Computed values

1. intermetallic LaCoGa (Pnma): r²SCAN mean Bader charge (La) 1.19 e, mean Bader charge (Co) -0.60 e, mean Bader charge (Ga) -0.59 e
2. C16H15N3O2 (P-1): r2SCAN+rVV10 mean Bader charge (C) 0.31 e, mean Bader charge (H) 0.09 e, mean Bader charge (O) -1.24 e, mean Bader charge (N) -1.31 e
3. NiGeO3 (Pmma): r2SCAN+U mean Bader charge (Ni) 1.37 e, mean Bader charge (Ge) 2.45 e, mean Bader charge (O) -1.27 e
4. rubidium neptunium fluoride (Rb2NpF8) (I4/mmm): r2SCAN+U mean Bader charge (Rb) 0.94 e, mean Bader charge (Np) 3.21 e, mean Bader charge (F) -0.64 e
5. MgTe2F10 (Ibam): r2SCAN+rVV10 mean Bader charge (Mg) 1.81 e, mean Bader charge (Te) 2.80 e, mean Bader charge (F) -0.74 e
6. Ba3MgIn2 (P4/mmm): r²SCAN mean Bader charge (Ba) 1.06 e, mean Bader charge (Mg) -0.75 e, mean Bader charge (In) -1.21 e
7. CaPbSiO5 (C2/c): r²SCAN mean Bader charge (Ca) 1.66 e, mean Bader charge (Pb) 2.25 e, mean Bader charge (Si) 3.30 e, mean Bader charge (O) -1.44 e
8. V3Mn8In (P3m1): r²SCAN mean Bader charge (V) 0.73 e, mean Bader charge (Mn) -0.26 e, mean Bader charge (In) -0.14 e
9. Ca6PdAg (I4/mmm): r²SCAN mean Bader charge (Ca) 0.66 e, mean Bader charge (Pd) -2.09 e, mean Bader charge (Ag) -1.85 e
10. C14H18BrNO4S (P21): r2SCAN+rVV10 mean Bader charge (C) 0.19 e, mean Bader charge (H) 0.06 e, mean Bader charge (O) -1.28 e, mean Bader charge (N) -1.36 e, mean Bader charge (S) 3.07 e, mean Bader charge (Br) -0.21 e
11. La3Co2(CN)2N (I4/mmm): r²SCAN mean Bader charge (La) 1.69 e, mean Bader charge (Co) 0.28 e, mean Bader charge (C) -0.35 e, mean Bader charge (N) -1.65 e
12. Na2CdGeF8 (Cmmm): r²SCAN mean Bader charge (Na) 0.91 e, mean Bader charge (Cd) 1.50 e, mean Bader charge (Ge) 2.80 e, mean Bader charge (F) -0.77 e
13. CuPdTeO6 (C2/c): r2SCAN+U mean Bader charge (Cu) 1.38 e, mean Bader charge (Pd) 1.53 e, mean Bader charge (Te) 3.37 e, mean Bader charge (O) -1.05 e
14. thallium promethium yttrium sulfide (Tl3PmY2S6) (C2/m): r2SCAN+rVV10 mean Bader charge (Tl) 0.61 e, mean Bader charge (Pm) 1.94 e, mean Bader charge (Y) 2.02 e, mean Bader charge (S) -1.30 e
15. Ge4Te3Se (R3m): r2SCAN+rVV10 mean Bader charge (Ge) 0.47 e, mean Bader charge (Te) -0.40 e, mean Bader charge (Se) -0.67 e
16. calcium platinum hydride (CaPtH6) (R-3m): r²SCAN mean Bader charge (Ca) 1.61 e, mean Bader charge (Pt) -0.01 e, mean Bader charge (H) -0.27 e
17. intermetallic CaPtZnGa2 (Imm2): r²SCAN mean Bader charge (Ca) 1.44 e, mean Bader charge (Pt) -1.44 e, mean Bader charge (Zn) 0.15 e, mean Bader charge (Ga) -0.07 e
18. yttrium rhodium germanide (Y3Rh7Ge4) (C2/m): r²SCAN mean Bader charge (Y) 1.75 e, mean Bader charge (Rh) -0.72 e, mean Bader charge (Ge) -0.06 e
19. intermetallic CaLaGa2 (Fm-3m): r²SCAN mean Bader charge (Ca) 1.31 e, mean Bader charge (La) 1.23 e, mean Bader charge (Ga) -1.27 e
20. strontium lead bromide (SrPb2Br6) (R-3m): r2SCAN+rVV10 mean Bader charge (Sr) 1.58 e, mean Bader charge (Pb) 1.20 e, mean Bader charge (Br) -0.66 e
21. C4H8N2O2 (Pbca): r2SCAN+rVV10 mean Bader charge (C) 0.94 e, mean Bader charge (H) 0.18 e, mean Bader charge (O) -1.26 e, mean Bader charge (N) -1.33 e
22. cobalt tantalum selenide (CoTa2Se5) (Cmcm): r2SCAN+rVV10 mean Bader charge (Co) 0.17 e, mean Bader charge (Ta) 1.77 e, mean Bader charge (Se) -0.74 e
23. calcium palladium antimonide (CaPd2Sb2) (I4/mmm): r²SCAN mean Bader charge (Ca) 1.46 e, mean Bader charge (Pd) -0.56 e, mean Bader charge (Sb) -0.17 e
24. hafnium tantalum gallium carbide (Hf2Ta4Ga3C3) (C2/c): r²SCAN mean Bader charge (Hf) 1.66 e, mean Bader charge (Ta) 1.33 e, mean Bader charge (Ga) -0.82 e, mean Bader charge (C) -2.07 e
25. scandium telluride (Sc3Te4) (C2/m): r2SCAN+rVV10 mean Bader charge (Sc) 1.62 e, mean Bader charge (Te) -1.21 e
26. intermetallic GdYPt4Sn2 (P-6m2): r²SCAN mean Bader charge (Gd) 1.71 e, mean Bader charge (Y) 1.84 e, mean Bader charge (Pt) -1.20 e, mean Bader charge (Sn) 0.62 e
27. rubidium silver fluoride (RbAg2F5) (C2/c): r²SCAN mean Bader charge (Rb) 0.93 e, mean Bader charge (Ag) 1.22 e, mean Bader charge (F) -0.67 e
28. Rb3Hg2Cl2F5 (I4/mmm): r²SCAN mean Bader charge (Rb) 0.89 e, mean Bader charge (Hg) 1.21 e, mean Bader charge (Cl) -0.66 e, mean Bader charge (F) -0.76 e
29. yttrium manganese iridium germanide (Y2MnIr3Ge4) (P-4m2): r²SCAN mean Bader charge (Y) 1.80 e, mean Bader charge (Mn) 0.60 e, mean Bader charge (Ir) -1.43 e, mean Bader charge (Ge) 0.02 e
30. Rb2K2HgP2 (R-3m): r2SCAN+rVV10 mean Bader charge (Rb) 0.73 e, mean Bader charge (K) 0.76 e, mean Bader charge (Hg) -0.36 e, mean Bader charge (P) -1.31 e
31. lanthanum yttrium scandium antimonide (LaY2ScSb4) (P2/m): r2SCAN+rVV10 mean Bader charge (La) 1.54 e, mean Bader charge (Y) 1.73 e, mean Bader charge (Sc) 1.62 e, mean Bader charge (Sb) -1.66 e
32. intermetallic MgNi6Zn6 (Immm): r²SCAN mean Bader charge (Mg) 1.63 e, mean Bader charge (Ni) -0.37 e, mean Bader charge (Zn) 0.10 e